DFT results

PET-OMat-S (machine-learned potential) run on niobium nitride (NbN) in P6_3mc, #186 finished: energy relative to the WC type structure = 429.2 meV/atom